DFT results

formula & space group & system & theory & remark & result \\
\hline
MoPtNi2 & Pnma & neutral Mo-on-Ni antisite (site 2 of 2), 32-atom cell, from the pure elements & HSE & doubtful: it includes the strain energy of another functional's geometry & defect formation energy 0.27 eV \\
Sb$_2$S$_3$ & P$\bar{1}$, #2 & 2D form, 2L & rVV10 & doubtful & m$_h$* (harmonic average over directions) 1.658 m0 \\
Ta$_3$Fe & Pm$\bar{3}$n, #223 & - & r²SCAN & - & unit-cell parameter a 5.048 angstrom; mass per unit volume 15.46 g/cm³; average nearest-neighbor distance 2.598 angstrom; average nearest-neighbor distance around Ta (CN = 14) 2.933 angstrom \\
In$_2$AlAs$_2$Sb & Cm, #8 & - & PET-OMAD-S (machine-learned potential) & - & Voigt–Reuss–Hill shear modulus 25.07 GPa; Hill-averaged Young's modulus 64.92 GPa; Voigt-Reuss-Hill Poisson ratio ν$_{VRH}$ 0.295; hardness (Vickers, empirical estimate) 3.786 GPa; polycrystalline longitudinal elastic wave velocity v$_l$ 4.078 km/s; v$_t$ (polycrystal) 2.200 km/s \\
Cd$_2$Zn$_4$S$_3$Se$_3$ & Pm, #6 & Au substituting for Zn (site 1 of 4), substituted fraction x = 1/8 & GGA-PBEsol & - & ΔE$_{sub}$ 2.28 eV \\
PbMn2I6 & C2/m & sheet, 2 layers & HSE06+D3 & - & max. atomic spin moment m$_s$ 4.555 μ_B \\
MgCd4O5 & I-4 & (100) surface, 11.8 Å film & r²SCAN & - & calculated electronic band gap 0.28 eV \\
SrCaMg$_4$Ag$_8$ & P4/mmm, #123 & - & MS-B86bl & - & V/N 21.1 Å³ per atom \\
RhGaSe$_3$ & P2$_1$/m, #11 & 2D form, 1-layer slab & HSE06+D3 & - & IP 6.07 eV \\
HfSn2S4Se2 & C2/m & sheet, 2 layers & r2SCAN+D3(BJ) & - & m$_e$* 0.64 m0 \\
Y4Ru3Ni & I4/mmm & (100) surface, 4.7 Å film & HISS & - & calculated electronic band gap 0.00 eV \\
TiAgAl$_2$ & P4mm, #99 & - & PBEsol+DMFT & - & max. long-lived d moment (PM state) 0.200 μ_B; max. instantaneous d moment 1.681 μ_B; quasi-particle mass in units of the bare band mass 1.171 \\
BaAuGa (001) surface & P2$_1$3, #198 & d$_{slab}$ = 10.4 Å & GGA-PBEsol & - & γ$_{surf}$ 0.81 J m⁻² \\
B5PAs3Sb & R3m & - & r²SCAN & - & unit-cell parameter a 3.419 angstrom; unit-cell parameter c 41.92 angstrom \\
YGeS & P4/nmm & (101) surface, 10.3 Å film & DFT-LDA & doubtful & D(E) averaged from about 0.2 eV below to about 0.2 eV above E$_F$ 0.217 states/eV per atom \\
beta-Mn-type Mo$_3$Al$_2$C & - & Tl substituting for Al, substituted fraction x = 1/8 & WC & - & D(E) averaged from about 0.4 eV below to about 0.4 eV above E$_F$ 0.671 states/eV per atom \\
Li$_2$BaGeO$_4$ (100) surface & I$\bar{4}$2m, #121 & d$_{slab}$ = 8.1 Å & r2SCAN+D3(BJ)-ATM & - & IP 6.13 eV \\
M'-GdTaO$_4$ & - & Ir substituting for Ta, substituted fraction x = 1/4 & GGA-PBEsol & - & ΔE$_{sub}$ 9.07 eV \\
AgCd2AlSe4 & I-42m & - & r²SCAN & - & V/N 26.7 Å³ per atom \\
Ta5VPt2 & P-4m2 & - & r²SCAN & - & D(E) averaged from about 0.4 eV below to about 0.4 eV above E$_F$ 0.840 states/eV per atom; degree of spin polarisation around E$_F$ 11.74 %; max. atomic spin moment m$_s$ 1.220 μ_B \\
Nb$_4$ZnSi & P4/mcc, #124 & In substituting for Si, substituted fraction x = 1/4 & HSE & - & D(E) averaged from about 0.4 eV below to about 0.4 eV above E$_F$ 0.521 states/eV per atom \\
Pd$_3$Se$_2$ (100) surface & Cmcm, #63 & d$_{slab}$ = 7.1 Å & MACE-MPA-0 (machine-learned potential) & - & γ$_{surf}$ 0.46 J m⁻² \\
K$_2$PdF$_3$Br (010) surface & Amm2, #38 & d$_{slab}$ = 19.8 Å & HSE & - & electron affinity χ 3.17 eV \\
AlB2-type MgB$_2$ & - & C substituting for B, substituted fraction x = 1/48 & PET-MAD-S 1.6 (machine-learned potential) & - & ΔE$_{sub}$ -0.11 eV \\